Calculated properties

* Ba2CaH6 (barium calcium hydride) (space group P-62m), temperature: 800: PET-MAD mean α_L (300–800 K) from uMLIP molecular dynamics 37.7 ppm/K